Within RPBE//rev-vdW-DF2, CH3CNHCH3 on Ru(10-15) (remark: the same calculation in rev-vdW-DF2 missed its lab check) is found to have a formation energy (against CH4(g), NH3(g) and H2(g)) of 2.83 eV.
interstitial chlorine in amorphous InGaZnO4 (at a site where it rests at charge -1 as a chloride ion, with Cl bonded to In at 2.58 Å, Fermi level at the conduction band minimum, against ½Cl2) was studied in HSE06 (relaxed in HSE06) (remark: a learned potential made the glass; not checked against measurements; one site in one model), where its formation energy (charge -1) equals -1.30 eV.
Within optB88-vdW//rev-vdW-DF2, CCO on Mo(110) (remark: the same calculation in rev-vdW-DF2 missed its lab check) is found to have a formation energy (against CH4(g), H2O(g) and H2(g)) of 1.95 eV.